Crystal & Symmetry & Method & Elastic stiffness c44 [GPa] & Hill-averaged Poisson ratio \\
\hline
TiTaCo$_2$Al$_4$ & P4mm, No. 99 & PET-OMat-S (machine-learned potential) & 70.30 & 0.256 \\